Calculated properties

compound & space group & system & functional & remark & result \\
\hline
nickel monosilicide (NiSi) & #59 & - & r²SCAN & - & density of states within about 0.2 eV of the Fermi level 0.255 states/eV per atom; mean Fermi velocity 6.174 10⁵ m/s \\
PtCu$_{2}$(11$\bar{2}$0) surface & #164 & 4.0 Å thin film & LDA (VWN) & - & density of states within about 0.2 eV of the Fermi level 0.867 states/eV per atom \\
Fe2SeTe & P-6m2 & (11-20) surface, 7.8 Å film & PW91 & - & density of states within about 0.2 eV of the Fermi level 1.326 states/eV per atom; spin polarisation near the Fermi level -27.90 %; largest spin moment on one atom 2.089 μB \\
RuCuAl4 & I422 & - & LDA & - & density of states within about 0.2 eV of the Fermi level 0.514 states/eV per atom \\
AuCuSn$_{2}$(10$\bar{1}$0) surface & #164 & 7.3 Å thin film & PBEsol & - & density of states within about 0.2 eV of the Fermi level 0.591 states/eV per atom \\
hcp aluminium(11$\bar{2}$0) surface & - & 4.3 Å thin film & PBEsol & - & density of states within about 0.2 eV of the Fermi level 0.441 states/eV per atom \\
YAuPb(110) surface & #216 & 7.1 Å thin film & PBEsol & - & density of states within about 0.2 eV of the Fermi level 0.945 states/eV per atom \\
W$_{2}$Mo(001) surface & #139 & 9.5 Å thin film & optB88-vdW & - & density of states within about 0.2 eV of the Fermi level 1.020 states/eV per atom \\
Al$_{2}$Cu(001) surface & #12 & 4.5 Å thin film & PBE & - & density of states within about 0.2 eV of the Fermi level 0.441 states/eV per atom \\
Co$_{2}$Cu$_{2}$Al(110) surface & #44 & 6.2 Å thin film & rVV10 & - & density of states within about 0.2 eV of the Fermi level 0.781 states/eV per atom; spin polarisation near the Fermi level -46.82 %; largest spin moment on one atom 1.556 μB \\
Mn3Sn & P63/mmc & (0001) surface, 4.2 Å film & PBEsol & - & density of states within about 0.2 eV of the Fermi level 1.384 states/eV per atom; spin polarisation near the Fermi level 13.45 %; largest spin moment on one atom 2.686 μB \\
ordered Sn$_{0.5}$Ge$_{0.5}$(100) surface & #12 & 16.1 Å thin film & PW91 & - & density of states within about 0.2 eV of the Fermi level 0.456 states/eV per atom \\
MnPdGe & P-62m & (10-10) surface, 16.0 Å film & PBE & - & density of states within about 0.2 eV of the Fermi level 0.411 states/eV per atom; spin polarisation near the Fermi level -29.00 %; largest spin moment on one atom 3.462 μB \\
Mg$_{2}$Hg(100) surface & #62 & 6.1 Å thin film & PBEsol & - & density of states within about 0.2 eV of the Fermi level 0.400 states/eV per atom \\
ZrWC2 & P-6m2 & (11-20) surface, 9.1 Å film & PBE & - & density of states within about 0.2 eV of the Fermi level 0.606 states/eV per atom \\
Nb$_{2}$V$_{2}$CN$_{3}$ & #8 & - & r²SCAN & - & density of states within about 0.2 eV of the Fermi level 0.431 states/eV per atom \\
NiAl$_{2}$ & #71 & - & PBE & - & density of states within about 0.2 eV of the Fermi level 0.267 states/eV per atom; mean Fermi velocity 7.788 10⁵ m/s \\
Ta$_{2}$NbN$_{3}$(010) surface & #38 & 4.4 Å thin film & PBEsol & - & density of states within about 0.2 eV of the Fermi level 0.968 states/eV per atom \\
Ru$_{3}$Sb(111) surface & #221 & 9.0 Å thin film & PBE & - & density of states within about 0.2 eV of the Fermi level 1.617 states/eV per atom \\
AlB2-type ZrB2 & P6/mmm & (11-20) surface, 4.7 Å film & r²SCAN & doubtful: the k-mesh, or the interpolation on it, may be too coarse & density of states within about 0.2 eV of the Fermi level 0.316 states/eV per atom \\
TiNiSi$_{2}$ & #31 & - & RPBE & - & density of states within about 0.2 eV of the Fermi level 0.362 states/eV per atom \\
CaHgSb(10$\bar{1}$0) surface & #189 & 6.9 Å thin film & PBE+D3 & doubtful & density of states within about 0.2 eV of the Fermi level 0.467 states/eV per atom \\
TiTa$_{2}$(0001) surface & #164 & 11.3 Å thin film & PBEsol & - & density of states within about 0.2 eV of the Fermi level 1.555 states/eV per atom \\
B20 manganese silicide(001) surface & - & 8.9 Å thin film & WC & - & density of states within about 0.2 eV of the Fermi level 0.540 states/eV per atom; spin polarisation near the Fermi level -38.53 %; largest spin moment on one atom 2.934 μB \\
NbMo$_{2}$S$_{3}$Se$_{3}$ & #8 & 2D sheet, 1-layer & LDA & - & density of states within about 0.2 eV of the Fermi level 0.440 states/eV per atom \\
fcc elemental silver & - & - & r²SCAN+D3(BJ) & - & density of states within about 0.2 eV of the Fermi level 0.262 states/eV per atom; mean Fermi velocity 14.54 10⁵ m/s \\
Mg2Sb3 & P-3m1 & (11-20) surface, 9.6 Å film & PBE & doubtful & density of states within about 0.2 eV of the Fermi level 0.121 states/eV per atom \\
RuIr & P-3m1 & (10-11) surface, 9.1 Å film & PBEsol & - & density of states within about 0.2 eV of the Fermi level 1.251 states/eV per atom \\
HfTi3N4 & C2/m & (010) surface, 4.6 Å film & LDA & - & density of states within about 0.2 eV of the Fermi level 0.566 states/eV per atom \\
β-LiPb & Pm-3m & (110) surface, 12.4 Å film & revPBE & - & density of states within about 0.2 eV of the Fermi level 0.339 states/eV per atom \\
orthorhombic iron ditelluride(010) surface & - & 15.4 Å thin film & PBEsol & - & density of states within about 0.2 eV of the Fermi level 0.620 states/eV per atom; spin polarisation near the Fermi level -44.32 %; largest spin moment on one atom 1.463 μB \\
Fe$_{3}$Ni$_{2}$(0001) surface & #166 & 8.1 Å thin film & PBE & - & density of states within about 0.2 eV of the Fermi level 1.273 states/eV per atom; spin polarisation near the Fermi level -71.86 %; largest spin moment on one atom 3.038 μB \\